## α-alumina in R-3c, #167, magnesium substituting for aluminum neighboring nitrogen substituting for oxygen, charge 0, spin 1, about C1 symmetry, nucleus: O with 3 Al at 1.83 to 1.94 Å and 1 Mg at 2.07 Å, 2.7 Å from the atom with the most spin
r2SCAN on HSE06 geometries results
integrated spin magnetization in the atom's Voronoi volume: 0.061 electrons

## gas-phase reaction WCl5 + Si(NH2)(OSiH3)3 → W(NHSi(OSiH3)3)Cl4 + HCl, second reactant: a molecular model of an amino group on oxide; surface modeled: silicon oxynitride
ωB97M-V//ωB97X-D3(BJ) results
remark: not checked against measurements; strong spin-orbit coupling is left out
ΔH_rxn at 298 K: -33.3 kJ mol⁻¹
reaction Gibbs energy ΔrG at 100 °C and 1 bar: -11.4 kJ mol⁻¹
reaction Gibbs energy ΔrG at 200 °C and 1 bar: -5.5 kJ mol⁻¹
reaction Gibbs energy ΔrG at 300 °C and 1 bar: 0.3 kJ mol⁻¹
reaction Gibbs energy ΔrG at 400 °C and 1 bar: 6.1 kJ mol⁻¹

## homogeneous gas reaction Ta(CH3O)5 + F → Ta(CH3O)4(HCHO) + HF (abstraction by F)
transition-state theory with Eckart tunneling on ωB97M-V//ωB97X-D3(BJ) results
remark: not checked against measurements; in ωB97M-V at 300 °C it's limited by collisions, so only an upper bound; overstated, as the saddle lies below the reactants
log₁₀ of the second-order rate constant (cm³ molecule⁻¹ s⁻¹) in the infinite-pressure limit at 100 °C: -9.3
log₁₀ of the second-order rate constant (cm³ molecule⁻¹ s⁻¹) in the infinite-pressure limit at 200 °C: -9.2
log₁₀ of the second-order rate constant (cm³ molecule⁻¹ s⁻¹) in the infinite-pressure limit at 300 °C: -9.2
log₁₀ of the second-order rate constant (cm³ molecule⁻¹ s⁻¹) in the infinite-pressure limit at 400 °C: -9.2

## zinc-blende gallium phosphide, phosphorus-site vacancy, total spin moment of 1 μB in the 0 charge state and 0 μB in the -1 charge state
HISS results
remark: one charge is never the lowest (negative U); such values missed their lab check
vertical transition energy for radiative electron capture, initial charge state 0: 0.31 eV
vertical photoionisation energy for electron release from charge state -1: 1.85 eV
vertical luminescence energy for valence-band hole capture, initial defect charge -1: 0.69 eV
E_opt (vertical), hole photoionization to the valence band from charge 0: 2.23 eV

## single interstitial Ti atom in a-AlN, q = +1, mean over supercells
r2SCAN results
remark: a learned potential made the glass; charge or spin leaves the guest in some cells
Ti Bader charge, transition-state configuration of migration: 1.32 e
total magnetic moment at the transition state of migration: 1 μB
d_min(Ti–X), X = any atom, migration saddle point: 1.94 Å
strain energy of the amorphous host at the migration saddle point: 6.37 eV

## interstitial H near the Al2O3/In-terminated InAs(001) interface, 7.1 Å into the InAs from interface 1, the upper cation-terminated (001) face of InAs against Al2O3, bonded to 1 As at charge +1, bonded to 1 In at charge -1
HSE06 results
remark: one site in one model; one charge is only metastable; this method missed its lab check
trap energy ET − EV for the +1/0 transition, with respect to the InAs valence band: 1.34 eV
E_CBM(InAs) − ε(+1/0): -1.09 eV
thermodynamic transition level ε(+1/0) relative to the valence band maximum of amorphous Al2O3: 3.70 eV
energy from the +1/0 transition level up to the amorphous Al2O3 CBM: 1.74 eV

## silicon carbodiimide nitride in Aea2, #41, silver substituting for silicon
r2SCAN results
dNN(Ag–N) at q = -3: 2.14 Å
Ag dopant offset from the lattice site at q = -3: 0.82 Å

## monoclinic gallium oxide, beryllium substituting for gallium neighboring magnesium substituting for gallium, charge -1, spin 1/2, on the Ga site with 4 O at a mean 1.84 Å and the Ga site with 6 O at a mean 2.00 Å, about C1 symmetry, nucleus: O with 1 Be at 1.73 Å, 1 Ga at 1.91 Å and 1 Mg at 2.17 Å, with the most spin
HSE06 results
¹⁷O principal hyperfine coupling constant (smallest in magnitude): 69.0 MHz
intermediate-magnitude principal value of the ¹⁷O hyperfine tensor: 71.5 MHz
principal component of A(¹⁷O) with the largest absolute value: -310 MHz
core-polarisation term of the isotropic ¹⁷O HFCC: 108 MHz

## Ge in Fd-3m, ordered alloy with As on 1 of 16 Ge sites, neutral Ge15As cell of symmetry F-43m, in shear on (111) along [11-2], other stresses relaxed
RPBE results
shear force per unit deformed area at 1.4% shear strain: 0.37 GPa
shear force per unit deformed area at 3.5% shear strain: 0.88 GPa
shear force per unit deformed area at 7% shear strain: 1.63 GPa
shear force per unit deformed area at 10.5% shear strain: 2.32 GPa
shear force per unit deformed area at 14% shear strain: 2.93 GPa
shear force per unit deformed area at 17.5% shear strain: 3.44 GPa

## 4H-silicon carbide, cadmium substituting for silicon, 4H polytype, charge +1, spin 3/2, on the hexagonal site of Si, about C3v symmetry, nucleus: C with 4 Si at 1.88 to 1.89 Å, 2.88 Å from the atom with the most spin, mean of 3 alike, the lower in isotropic coupling's size of 2 such
DD-PBE0 on HSE06 geometries results
A_iso(¹³C): 3.01 MHz
dipolar ¹³C hyperfine coupling constant T (A∥ = a_iso + 2T): 1.66 MHz
integrated spin magnetization in the atom's Voronoi volume: 0.045 electrons

## H-passivated Si0.5Ge0.5(100)-2×1 surface with one H atom per dimer atom, band of the scissor of CH2 bonded to C and N (mixed with the antisymmetric deformation of CH3 bonded to C; 2 modes per cell) at the reacting site after the step Si-H* + Hf(NEtMe)4 → Si-Hf(NEtMe)3* + HNEtMe, supercell cross-section 1.2 nm²
r2SCAN+rVV10 results
remark: one random arrangement of the alloy; the product may have lower forms
weight of the assigned motion in the band: 48 %

## calcium-doped wurtzite ZnS (33.3% of cation sites), stress-free, Zn32Ca16S48 SQS supercell, one configuration
PBEsol results
remark: not checked against measurements
basal-plane static dielectric constant at fixed strain: 10.58
clamped static relative permittivity along the c axis: 11.35
electronic dielectric constant in the basal plane: 5.44
ε∞ (E ∥ c): 5.57

## gaseous Al(SH), name: (sulfanyl)aluminium
binary-encounter-Bethe (BEB) theory on Hartree-Fock orbitals with an ωB97M-V threshold results
remark: this method missed its lab check
peak value of the total electron ionisation cross-section Q_ion: 8.08 Å²

## the aqueous oxidation of the Al-As bond of AlCl2(H2O)-AsH2 (a cluster model of AlAs) by H2O2, 3 further explicit waters, etchant at 1 mol/L, multistep oxidation
LC-ωPBE-D3(BJ)/SMD//B3LYP-D4 results
remark: this method missed its lab check; includes the metal's uptake of water; the metal may hold too few waters
ΔG of INT3 vs. separated reactants (bond intact, new ligand other than H2O on the metal, 25 °C): -44.1 kJ mol⁻¹
Gibbs energy of the fourth transition state relative to the separated reactants (As-O forms, Al-As breaks and O-O breaks, 25 °C): 55.1 kJ/mol
G_rel of the product complex (25 °C, reference: infinitely separated reactants): -396.6 kJ mol⁻¹

## (001)-oriented monoclinic HfO2 on amorphous SiO2, Hf atom (bonded to 6 O at 1.92 to 2.22 Å; 4.0 Å from the defect's centre; 1.7 Å into the monoclinic HfO2 from the interface) at interstitial H (charge +1; 0.5 Å into the amorphous SiO2 from the interface) in a stack
HSE06 ΔSCF results
remark: atoms' shifts narrowly missed their lab check; one small model of the interface; the frozen core made Hf's shifts 21% too large in test molecules
Hf 4f core-level shift relative to the same atom in the defect-free structure: 0.32 eV

## the gas-phase dissociation CoF(iPr-amd)⁺ → Co(iPr-amd)⁺ + F, iPr-amd: N,N'-diisopropylacetamidinato
ωB97M-V//ωB97X-D3(BJ) results
remark: not checked against measurements; a ground state's spin is unsure
fragmentation energy at 0 K: 3.86 eV